Cu2CdI4 (P-42m); r2SCAN+rVV10; electric field gradient Vzz at Cu: -0.45 ×10²¹ V/m²; η of the EFG at Cu: 0.36; absolute value of eQV_zz/h at the copper nucleus: 2.40 MHz; highest nuclear quadrupole resonance frequency of copper: 1.23 MHz; electric field gradient Vzz at Cd: -0.47 ×10²¹ V/m²; η of the EFG at Cd: 0.00